{"formula": "V₅Se₄", "sg": "I4/m", "case": "Si replacing vanadium (Si_V) (12-fold site), 10% Si", "xc": "HSE06", "N(E) within ~0.4 eV of EF [states/eV per atom]": 0.210}
{"formula": "Ir₄MnLa₂As₃", "sg": "C222", "xc": "PBEsol", "remark": "not the ground state; doubtful: it relaxed to a cell whose proportions differ from the given one's by over 8%", "N(E) within ~0.4 eV of EF [states/eV per atom]": 0.581, "spin polarization around the Fermi energy [%]": 3.98, "maximum spin magnetic moment on a single atom [Bohr magnetons]": 2.223}
{"formula": "Sc6ZnSb2", "sg": "P-62m", "xc": "revTPSS", "N(E) within ~0.4 eV of EF [states/eV per atom]": 1.246}
{"formula": "GaIr₂Sr₂Ge", "sg": "P4mm", "xc": "HSE03", "N(E) within ~0.4 eV of EF [states/eV per atom]": 0.433}
{"formula": "Al₅InP₄Sb₂", "sg": "P3m1", "case": "neutral Al monovacancy (VAl) (site 1 of 5), 48-atom cell", "xc": "r2SCAN", "N(E) within ~0.4 eV of EF [states/eV per atom]": 0.178}
{"formula": "Ti9Fe2Au16", "sg": "C2/m", "case": "far pair", "xc": "HSE06", "N(E) within ~0.4 eV of EF [states/eV per atom]": 0.278}
{"formula": "AlTi₅HfC₃", "sg": "R3m", "xc": "r2SCAN+SOC", "N(E) within ~0.4 eV of EF [states/eV per atom]": 0.468}
{"formula": "Zr₂Hf₂CN₃", "sg": "R3̄m", "xc": "PBEsol", "N(E) within ~0.4 eV of EF [states/eV per atom]": 0.284}
{"formula": "CaZnSi", "sg": "P63/mmc", "case": "Cu substituting for Zn, 1 in 8", "xc": "LDA", "N(E) within ~0.4 eV of EF [states/eV per atom]": 0.249}
{"formula": "Co₂Mo₄NbTi₅", "sg": "I4/mmm", "xc": "PBEsol", "N(E) within ~0.4 eV of EF [states/eV per atom]": 0.979, "spin polarization around the Fermi energy [%]": -0.99, "G_VRH [GPa]": 51.22, "polycrystalline Young's modulus (Hill) [GPa]": 141.1, "maximum spin magnetic moment on a single atom [Bohr magnetons]": 0.496, "ΔH_mix relative to Ti₃Mo₂Co (P4/mmm) and Nb₃Mo₂Co (P4/mmm) [meV atom⁻¹]": -28.82}
{"formula": "AlTi₂N MAX phase", "case": "Pt replacing Al (PtAl), 5.56% Pt", "xc": "HSE06", "N(E) within ~0.4 eV of EF [states/eV per atom]": 0.336}
{"formula": "RuMoVTa", "sg": "P4mm", "case": "neutral vanadium-on-Ru antisite defect, 32-atom cell", "xc": "HSE06", "N(E) within ~0.4 eV of EF [states/eV per atom]": 0.399}
{"formula": "Au₅Pd₃Nb", "sg": "Imm2", "xc": "r2SCAN", "N(E) within ~0.4 eV of EF [states/eV per atom]": 0.647}
{"formula": "Sn₃InIr₂Ca₂", "sg": "Cm", "case": "neutral Sn interstitial (Snᵢ), 32-atom cell", "xc": "PBEsol", "N(E) within ~0.4 eV of EF [states/eV per atom]": 0.361}
{"formula": "ε-TiO", "case": "Pt replacing Ti (PtTi) (6-fold site), 1 in 18", "xc": "optB88-vdW", "N(E) within ~0.4 eV of EF [states/eV per atom]": 0.259}
{"formula": "SnInNi₆Sc₈", "sg": "P2/m", "xc": "r2SCAN", "N(E) within ~0.4 eV of EF [states/eV per atom]": 0.641}